DFT results

According to r2SCAN+U, TlAg2CuF6 [No. 2] has a maximum spin moment within an atomic sphere of 0.78 μB.
According to r2SCAN, La2FeRu2 [Immm] has a maximum spin moment within an atomic sphere of 2.98 μB.
At the r2SCAN level, Ti3FeNi12 [P4/mmm] shows a maximum spin moment within an atomic sphere of 3.31 μB.
According to r2SCAN+U, Fe(SeO4)F [No. 15] has a maximum spin moment within an atomic sphere of 4.04 μB and an E(best non-AM order) − E(best AM order) of -0.1 meV per magnetic atom.
At the r2SCAN+U level, CuMnIrO6 [No. 2] shows a maximum spin moment within an atomic sphere of 2.55 μB and an E(best non-AM order) − E(best AM order) of -24 meV per magnetic atom.
According to r2SCAN, Ba4AgSn3O12 [No. 229] has a maximum spin moment within an atomic sphere of 0.31 μB.
According to r2SCAN, Gd2Pd2Cd [P4/mbm] has a maximum spin moment within an atomic sphere of 7.10 μB and an E(best non-AM order) − E(best AM order) of -14 meV per magnetic atom.
According to r2SCAN, CeNiGe [P63/mmc] has a maximum spin moment within an atomic sphere of 0.41 μB and an E(best non-AM order) − E(best AM order) of -0.3 meV per magnetic atom.
At the r2SCAN level, CsCr3V2Se8 [No. 12] shows a maximum spin moment within an atomic sphere of 2.93 μB.
At the r2SCAN level, YFeSn2 [No. 2] shows a maximum spin moment within an atomic sphere of 2.51 μB.
According to r2SCAN+rVV10, Zn2MnTe3 [No. 156] has a maximum spin moment within an atomic sphere of 4.31 μB.
At the r2SCAN+U level, BaMnIrO6 [No. 149] shows a maximum spin moment within an atomic sphere of 2.59 μB.
According to r2SCAN, ThFe2Al10 [No. 63] has a maximum spin moment within an atomic sphere of 1.03 μB, an average spin splitting within 1 eV below the valence band maximum of 0.031 eV, an average spin splitting within 1 eV above the conduction band minimum of 0.039 eV and an E(best non-AM order) − E(best AM order) of -5.2 meV per magnetic atom.
According to r2SCAN+U, CaCuPdF6 [No. 102] has a maximum spin moment within an atomic sphere of 1.40 μB, an average spin splitting within 1 eV below the valence band maximum of 0.058 eV, an average spin splitting within 1 eV above the conduction band minimum of 0.048 eV and an E(best non-AM order) − E(best AM order) of 0.9 meV per magnetic atom.
At the r2SCAN level, BaRhO2 [No. 63] shows a maximum spin moment within an atomic sphere of 0.22 μB.
At the r2SCAN level, V5Ir4Pd [No. 123] shows a maximum spin moment within an atomic sphere of 0.78 μB.
According to r2SCAN+U, CaFe5O7 [No. 11] has a maximum spin moment within an atomic sphere of 3.96 μB, an average spin splitting within 1 eV below the valence band maximum of 0.000 eV, an average spin splitting within 1 eV above the conduction band minimum of 0.00 eV and an E(best non-AM order) − E(best AM order) of 10 meV per magnetic atom.
At the r2SCAN+U level, SrCo(PO4)2 [No. 12] shows a maximum spin moment within an atomic sphere of 0.77 μB.
At the r2SCAN level, 6H-perovskite NaBa3Ru2O9 shows a maximum spin moment within an atomic sphere of 1.17 μB and an E(best non-AM order) − E(best AM order) of -52 meV per magnetic atom.
At the r2SCAN+rVV10 level, Rb2Ce2ZrSe6 [No. 12] shows a maximum spin moment within an atomic sphere of 1.01 μB.
According to r2SCAN, Sc4Co2Ni [No. 166] has a maximum spin moment within an atomic sphere of 0.74 μB.
At the r2SCAN+U level, MnZrO3 [No. 148] shows a maximum spin moment within an atomic sphere of 4.23 μB.
According to r2SCAN, MoFeGaC [No. 164] has a maximum spin moment within an atomic sphere of 1.83 μB.
According to r2SCAN, V2Pd8Ge [Immm] has a maximum spin moment within an atomic sphere of 1.68 μB.